## gaseous Zr(OMe)4(OH2)⁺, doublet, cation of: aquatetramethoxozirconium
ωB97X-D3(BJ) results
Hirshfeld charge on the Zr atom: 0.84 e
least positive Hirshfeld charge on one methoxo ligand: -0.15 e
most positive Hirshfeld charge on one methoxo ligand: 0.29 e
Hirshfeld charge on the aqua ligand: 0.31 e
Hirshfeld spin population on the Zr atom: 0.00
lowest Hirshfeld spin population on one methoxo ligand: 0.00

## gaseous Zr(NEtMe)3, name: tris(ethylmethylamido)zirconium
ωB97X-D3(BJ) results
Hirshfeld charge on the Zr atom: 0.44 e
least positive Hirshfeld charge on one ethylmethylamido ligand: -0.15 e
most positive Hirshfeld charge on one ethylmethylamido ligand: -0.14 e
Hirshfeld spin population on the Zr atom: 0.86
Hirshfeld spin population on each ethylmethylamido ligand: 0.04

## gaseous ZrCl3(OPh), name: trichloro(phenoxo)zirconium
ωB97X-D3(BJ) results
Hirshfeld charge on the Zr atom: 0.70 e
Hirshfeld charge on each Cl atom: -0.19 e
Hirshfeld charge on the phenoxo ligand: -0.13 e

## gaseous Zr(NHMe)4⁺, doublet, cation of: tetrakis(methylamido)zirconium
ωB97X-D3(BJ) results
Hirshfeld charge on the Zr atom: 0.76 e
least positive Hirshfeld charge on one methylamido ligand: -0.04 e
most positive Hirshfeld charge on one methylamido ligand: 0.36 e
Hirshfeld spin population on the Zr atom: -0.01
lowest Hirshfeld spin population on one methylamido ligand: 0.01
highest Hirshfeld spin population on one methylamido ligand: 0.92

## gaseous ZrMe4, name: tetramethylzirconium
ωB97X-D3(BJ) results
Hirshfeld charge on the Zr atom: 0.77 e
Hirshfeld charge on each methyl ligand: -0.19 e

## gaseous ZrCl3(dmp)⁺, doublet, cation of: trichloro(3-dimethylaminopropyl)zirconium
ωB97X-D3(BJ) results
Hirshfeld charge on the Zr atom: 0.64 e
least positive Hirshfeld charge on one Cl atom: -0.12 e
most positive Hirshfeld charge on one Cl atom: -0.11 e
Hirshfeld charge on the 3-dimethylaminopropyl ligand: 0.69 e
Hirshfeld spin population on the Zr atom: 0.11
lowest Hirshfeld spin population on one Cl atom: 0.00

## gaseous ZrO2⁻, doublet, anion of: zirconium dioxide
ωB97X-D3(BJ) results
Hirshfeld charge on the Zr atom: 0.23 e
Hirshfeld charge on each O atom: -0.61 e
Hirshfeld spin population on the Zr atom: 1.00
Hirshfeld spin population on each O atom: 0.00

## gaseous ZrHF2, name: difluorohydridozirconium
ωB97X-D3(BJ) results
Hirshfeld charge on the Zr atom: 0.76 e
Hirshfeld charge on the H atom: -0.20 e
Hirshfeld charge on each F atom: -0.28 e
Hirshfeld spin population on the Zr atom: 0.98
Hirshfeld spin population on the H atom: 0.00
Hirshfeld spin population on each F atom: 0.01

## gaseous Zr(NMe2)(OH)⁻, doublet, anion of: (dimethylamido)(hydroxo)zirconium
ωB97X-D3(BJ) results
Hirshfeld charge on the Zr atom: -0.23 e
Hirshfeld charge on the dimethylamido ligand: -0.44 e
Hirshfeld charge on the hydroxo ligand: -0.32 e
Hirshfeld spin population on the Zr atom: 0.99
Hirshfeld spin population on the dimethylamido ligand: 0.01
Hirshfeld spin population on the hydroxo ligand: 0.00

## gaseous ZrBr2⁺, doublet, cation of: zirconium dibromide
ωB97X-D3(BJ) results
Hirshfeld charge on the Zr atom: 0.97 e
Hirshfeld charge on each Br atom: 0.02 e
Hirshfeld spin population on the Zr atom: 0.99
Hirshfeld spin population on each Br atom: 0.01

## gaseous ZrO(OH)2, name: dihydroxooxozirconium
ωB97X-D3(BJ) results
Hirshfeld charge on the Zr atom: 1.00 e
Hirshfeld charge on the lone O on the central Zr: -0.51 e
Hirshfeld charge on each hydroxo ligand: -0.24 e

## gaseous ZrH(NHMe)3⁻, doublet, anion of: hydridotris(methylamido)zirconium
ωB97X-D3(BJ) results
remark: the ion is at best metastable
Hirshfeld charge on the Zr atom: 0.36 e
Hirshfeld charge on the lone H on the central Zr: -0.28 e
least positive Hirshfeld charge on one methylamido ligand: -0.38 e
most positive Hirshfeld charge on one methylamido ligand: -0.34 e
Hirshfeld spin population on the Zr atom: 0.77
Hirshfeld spin population on the lone H on the central Zr: 0.03